r²SCAN gives C-site B (site 8 of 8) in C4HfNbV2 (space group R3m, no. 160) (4.17% B) a lattice constant a of 3.101 Å, a lattice constant c of 60.05 Å, a mean distance from the doped site to its 6 nearest neighbours of 2.212 Å and a change in volume per atom of 0.324 %.
rVV10 predicts that a 2D form of GaGeSe (space group R-3m, no. 166) (2 layers) has an ionization energy of 5.23 eV.
SOGGA gives the (100) surface of In3Ga2As2Sb3 (space group I-4m2) (6.6 Å film) (remark: doubtful) a work function of 4.48 eV.
r2SCAN+SOC gives Mo-site Sb (site 3 of 4) in Mo7N8Ti (space group P-6m2, no. 187) (14.3% Sb) a density of states within about 0.4 eV of the Fermi level of 0.338 states/eV per atom.
mTASK predicts that Cu-site Au in CuGeSr (space group P2_13, no. 198) (1 in 8) (remark: doubtful: the average over energy may be far from the value at the Fermi level itself, and can even change the other way) has a density of states within about 0.4 eV of the Fermi level of 0.397 states/eV per atom.
r²SCAN gives a neutral Si-on-Au antisite in AuSiY (space group Pnma, no. 62) (24-atom cell, from the pure elements) (remark: doubtful: it includes the strain energy of another functional's geometry) a formation energy of 1.00 eV.
LDA gives Al-site Si in AlCNbZr (space group P-3m1, no. 164) (1 in 8) a density of states within about 0.4 eV of the Fermi level of 0.386 states/eV per atom.
PET-OMat-S (machine-learned potential) predicts that the (10-10) CoFeSi surface (space group P-62m, no. 189) (10.1 Å film) has a surface energy of 2.39 J/m2.
SevenNet-0 (machine-learned potential) gives Ti-site Pb in NiAs-type titanium monoselenide (1 in 18) a substitution energy of 2.81 eV.
vdW-DF-cx gives the (10-10) Ir3V surface (space group P6_3/mmc, no. 194) (9.4 Å film) (remark: doubtful: it includes the strain energy of another functional's geometry) a surface energy of 3.42 J/m2.
HSE06 predicts that As substituting for Se (site 1 of 3) in Hg4Zn2Se3Te3 (space group Pm) (1 in 6) (remark: doubtful: it includes the strain energy of another functional's geometry) has a substitution energy of 1.40 eV.
PBEsol predicts that AsC2SnTa4 (space group P-6m2, no. 187) has a volume of 14.7 Å³/atom.
HSE06 predicts that the (11-20) surface of HgZn3S4 (space group P3m1) (3.9 Å film) has a mean distance to the nearest neighbour of 2.281 Å, a distance between the film's outermost nuclei of 2.671 Å and a shortest distance between two atoms of 2.254 Å.
HSE06 predicts that the (110) MnZr4 surface (space group I4/m, no. 87) (11.0 Å film) has a calculated band gap of 0.00 eV.
HISS gives Pb-site Tl (site 2 of 2) in Cd2Cs3Pb2Rb (space group Pm, no. 6) (1 in 8) (remark: doubtful) a calculated widest gap near the Fermi level of 0.443 eV and a calculated gap between filled and empty levels of 0.443 eV.
r²SCAN gives Au2S4SnSr (space group I222, no. 23) a volume of 25.8 Å³/atom.